Simulation summary

Task: estimate the ωB97M-V/SMD//B3LYP-D4 result for the third transition state in the aqueous cleavage of the Si-N bond of Si(NHSiH3)(NH2)2-NHSiH3 (a cluster model of silicon nitride) by acid hydrolysis with H3O⁺ (3 further explicit waters, etchant at 1 mol/L, associative path; at this point: 3 H transfers).
Answer: Si-N Wiberg bond order (bond to the leaving group) 0.75, net atomic charge of the silicon centre from intrinsic atomic orbitals 1.72 e and IAO charge q(N) of the leaving atom -1.18 e

Q: What does r2SCAN meta-GGA give for CsCl-type IrAl(110) with one surface Al vacancy per cell (lateral cell area of 101 Å²) (remark: not checked against measurements; a wider cell would probably scatter more)?
A: The fraction of reflected electrons with conserved in-plane wavevector is 0.85 and the interband reflection probability of electrons is 0.11.

Q: What does ωB97M-V//ωB97X-D3(BJ) give for the gas-phase dissociation GeCl2(SMe2)⁻ (in loosely held pieces) → GeCl(SMe2) + Cl⁻ (remark: not checked against measurements)?
A: The energy change on dissociation at 0 K is 1.45 eV.

Q: What does rev-vdW-DF2//r2SCAN+rVV10 give for the reaction GeH3CH3(g) → GeH2CH3* + H* (dissociative adsorption) at neighbouring atoms of two dimers in one row (bare Si and bare Si) on bare Si(001)-2×1 surface (surface cell area 2.36 nm²) (remark: r2SCAN+rVV10 missed its lab check on barriers; other bonds change too; the product isn't quite the equation's)?
A: The reverse barrier is 1.63 eV.

Task: estimate the CCSD(T)//ωB97X-D3(BJ) result for the gas-phase dissociative ionization e⁻ + SiEtCl2 → SiCl2 + C2H5⁺ + 2 e⁻ (remark: not checked against measurements).
Answer: 0 K thermochemical threshold energy 9.96 eV

Q: What does r2SCAN with semicore states give for an O atom (bonded to 4 In at 2.09 to 2.23 Å) in amorphous In-Ga-Zn-O (In:Ga:Zn = 2:1:1) (quenched, defect-free, sample ID 5) (remark: such values missed their lab check; a learned potential made the glass)?
A: The nuclear quadrupole coupling constant C_Q of ¹⁷O is 2.14 MHz.

Q: What does ωB97M-V//PBE0-D3(BJ) give for the gas-phase reaction SbCl → Sb + Cl?
A: The enthalpy of bond dissociation at 298 K is 308.2 kJ mol⁻¹, the Gibbs energy change on reaction at 298 K and 1 bar is 280 kJ mol⁻¹, the Gibbs energy change on reaction at 500 K and 1 bar is 261 kJ mol⁻¹ and the Gibbs energy change on reaction at 700 K and 1 bar is 242 kJ mol⁻¹.

Task: estimate the r2SCAN+rVV10//rev-vdW-DF2 result for the reaction CH3NCH2* → CH3NCH* + H* on Si-terminated ZrSi2(021) (axes c < a < b) (remark: not checked against measurements).
Answer: ΔE of reaction with adsorbates at infinite separation -0.29 eV

Q: What does r2SCAN+rVV10 give for monoclinic (P21/c) Hf0.5Zr0.5O2 with Zn on 9.38% of the cation sites and compensating vacancies on 4.69% of the O sites (stress-free, one quasi-random Zr15Hf14Zn3O61 cell)?
A: The effective coordination number (ECN) of Zn is 4.7, the mean Zn bond length is 2.061 Å, the effective coordination number (ECN) of Hf is 6.5, the mean Hf bond length is 2.110 Å, the effective coordination number (ECN) of Zr is 6.5 and the mean Zr bond length is 2.134 Å.

Task: estimate the binary-encounter-Bethe (BEB) theory on Hartree-Fock orbitals with an ωB97M-V threshold result for gaseous C4H2 (name: butadiyne).
Answer: total electron-impact ionization cross section at the peak 7.90 Å²

Q: What does HSE06 on r2SCAN geometries give for hexagonal ZnO (P63mc) with Si substituting for 6.25% of the Zn atoms (2.6×10²¹ cm⁻³) (neutral dopants in a periodic supercell, undoped r2SCAN lattice parameters, without SOC) (remark: this method missed its lab check)?
A: The increase in the optical gap ΔEg,opt (undoped host, rigid bands, equal electron density) is 2.791 eV, the optical mass for the same number of electrons added to the frozen bands of the undoped host is 0.668 m0 and the unscreened intraband plasma energy ħω_p of the dopant-free host with the Fermi level rigidly shifted to the same electron density is 3.31 eV.

Task: estimate the HSE06 ΔSCF on r2SCAN+rVV10 geometries result for a surface Al atom (bonded to 5 O; 1.5 Å below the adsorbate-free surface's top heavy atom) beside intact adsorbed SiHCl3 on clean α-Al2O3(0001) (surface concentration Γ = 0.73 nm⁻²) (remark: its lab check passed, but had no case like this; its calibration, in a metal, may not carry over; at best metastable, as a reacted form is lower; a bond of the surface opens).
Answer: Al 2p3/2 BE (vs. E_vac of the adsorbate-free surface, one-point calibration to experiment) 78.81 eV